Calculated properties

Compound; Symmetry; Theory; Compression modulus [GPa]
TiNiP2; Pnma; r2SCAN; 154
TiMoFe₄; #216; r2SCAN; 163
Ba₂CaUO₆; #14; r2SCAN; 104
Nb₆RuIr; #200; r2SCAN; 227
Y₂PdSn₆; #65; r2SCAN; 68
Cs2VF6; Cmcm; r2SCAN+U; 27
Ni₂Ti₃V(PO₄)₆; #1; r2SCAN+U; 144
Ag₂CdGeS₄; #33; r2SCAN; 59
VCoSi; Pnma; r2SCAN; 194
ordered Ba₂.₅Sr₂.₅In; #12; r2SCAN; 13
Ga₅As₂PS₃; #25; r2SCAN; 53
YCu₂As₂; #164; r2SCAN; 96
Ba3GeS5; Pnma; r2SCAN+rVV10; 44
Cu₃Zn₂; #12; r2SCAN; 139
YAuO; #129; r2SCAN; 98
Mn₅GaS₈; #216; r2SCAN; 76